{"compound": "dimerized 2×1 (100) surface of Si0.5Ge0.5 with one hydrogen atom chemisorbed on each dimer atom", "system": "band of the antisymmetric deformation of CH3 bonded to C (mixed with the scissor of CH2 bonded to C and N; antisymmetric deformation of CH3 bonded to N; 8 modes per cell) at the reacting site after the step Si-H* + Hf(NEtMe)4 → Si-Hf(NEtMe)3* + HNEtMe, 1.2 nm² cell", "method": "r2SCAN+rVV10", "remark": "one random arrangement of the alloy; the product may have lower forms", "intensity-weighted ⟨ν̃_harm⟩ [cm⁻¹]": 1478, "harmonic frequency of the deuterated isotopologue (D replacing H) [cm⁻¹]": 1064}
{"compound": "bare Mo(110)", "system": "band of the umbrella of CH3 bonded to C (mixed with the C-C stretch of CH2 bonded to C and Ru; scissor of CH2 bonded to C and Ru; the lower in wavenumber of 2 such; one mode per cell) at the reacting site after the step Ru(dmbd)(CO)3 → Ru(dmbd)(CO)2* + CO* (dmbd = 2,3-dimethylbutadiene), 1.1 nm² cell", "method": "r2SCAN+rVV10", "remark": "such values missed their lab check in r2SCAN+rVV10; the product may have lower forms", "wave number (harmonic) [cm⁻¹]": 1353, "harmonic frequency of the deuterated isotopologue (D replacing H) [cm⁻¹]": 1040}
{"compound": "NH2/NH-terminated β-Si3N4(0001) (6.0 NH2 nm⁻², 6.0 NH nm⁻²)", "system": "band of the Si-N stretch of NH2 bonded to Si (mixed with the motion of the slab's own bonds; 6 modes per cell) at the reacting site before the step N-MoF5* + NH3 → N-MoF4(NH2)* + HF (earlier: MoF6 binds at N-H and loses F as HF; one surface proton had also moved), 1.5 nm² cell", "method": "DFT-PBEsol", "remark": "such values missed their lab check in r2SCAN+rVV10; less sure, as it couples to atoms that were held", "intensity-weighted ⟨ν̃_harm⟩ [cm⁻¹]": 850}
{"compound": "cubic ZnS", "system": "P incorporated on the S sublattice, charge +3, C1 symmetry, local vibrational mode: the highest of 4 found about its light atoms, mainly a stretch of S-P", "method": "HSE06 at r2SCAN's lattice", "remark": "the defect has a further local mode, which wasn't calculated; the cell may be too small", "harmonic frequency calculated in the 64-atom host supercell with one k-point [cm⁻¹]": 464}
{"compound": "wurtzite GaN", "system": "Li-Sn pair (Li_Ga–Sn_Ga), charge -1, Cs symmetry, local vibrational mode: the 8th highest of 9, in a phonon gap", "method": "DFT (r2SCAN)", "remark": "its lab check passed, but had no case like this", "wave number within the harmonic approximation [cm⁻¹]": 425, "ω_harm (⁶Li substituted for ⁷Li at the defect Li) [cm⁻¹]": 433}
{"compound": "hydroxylated (101) face of α-cristobalite SiO2 with 4.9 OH nm⁻² present as single silanols", "system": "band of the O-H stretch of OH bonded to Hf and Si (one mode per cell) at the reacting site after the step La-O-H* + HfCl4 → La-O-HfCl3* + HCl (earlier: LaCp3 binds at O-H and loses Cp as CpH, then H2O replaces the grafted group's Cp with OH, releasing CpH (twice)), 1.6 nm² cell", "method": "r2SCAN+rVV10", "remark": "such values missed their lab check in r2SCAN+rVV10; the product may have lower forms", "wave number (harmonic) [cm⁻¹]": 3647, "anharmonic frequency (Morse estimate) [cm⁻¹]": 3453, "harmonic frequency of the deuterated isotopologue (D replacing H) [cm⁻¹]": 2655}
{"compound": "cubic diamond (C)", "system": "Ge-C pair (Ge_C–C_i), charge -2, Cs symmetry, local vibrational mode: the 3rd highest of 5 found about its light atoms, mostly of atoms other than the defect's C", "method": "DFT (r2SCAN)", "remark": "the defect has a further local mode, which wasn't calculated", "wave number within the harmonic approximation [cm⁻¹]": 1493, "harmonic frequency with one ¹²C atom 1.33 Å from the defect's C replaced by ¹³C [cm⁻¹]": 1475}
{"compound": "zincblende GaAs", "system": "C-Te pair (C_As–Te_As), charge 0, Cs symmetry, local vibrational mode: the 2nd highest of 3", "method": "HSE06 at r2SCAN's lattice", "harmonic frequency calculated in the 64-atom host supercell with one k-point [cm⁻¹]": 584}
{"compound": "bare InP(110)", "system": "band of the antisymmetric deformation of CH3 bonded to Si (mixed with the antisymmetric deformation of CH3 bonded to N; 7 modes per cell) at the reacting site after the step SiMe3(NMe2) → SiMe3* + NMe2*, 1.5 nm² cell", "method": "DFT-PBEsol", "remark": "the product may have lower forms", "intensity-weighted ⟨ν̃_harm⟩ [cm⁻¹]": 1370}
{"compound": "2H-WSe2", "system": "Cl-O pair (Cl_Se–O_Se), 2H polytype, at the measured lattice, charge 0, Cs symmetry, local vibrational mode: the 4th highest of 4, in a phonon gap", "method": "DFT (r2SCAN)", "remark": "its lab check passed, but had no case like this", "wave number within the harmonic approximation [cm⁻¹]": 156, "harmonic wavenumber with ³⁷Cl in place of ³⁵Cl at the defect's Cl [cm⁻¹]": 155}
{"compound": "bare Ir(111)", "system": "band of the antisymmetric C-H stretch of CH3 bonded to Si (6 modes per cell) at the reacting site before the step SiMe3* → SiMe2* + Me* (earlier: SiMe3(NMe2) dissociates at its bond to NMe2), 1.0 nm² cell", "method": "rev-vdW-DF2", "remark": "such values missed their lab check in r2SCAN+rVV10", "intensity-weighted ⟨ν̃_harm⟩ [cm⁻¹]": 2988}
{"compound": "fully OH-covered Si-face 4H-SiC(0001) surface (one OH on each surface Si)", "system": "band of the bend of OH bonded to Si (mixed with the Si-O stretch of OH bonded to Si; motion of the slab's own bonds; 7 modes per cell) at the reacting site after the step O-H* + HfCl4 → O-HfCl3* + HCl, 1.0 nm² cell", "method": "rev-vdW-DF2", "remark": "an idealized termination; the product may have lower forms", "intensity-weighted ⟨ν̃_harm⟩ [cm⁻¹]": 971}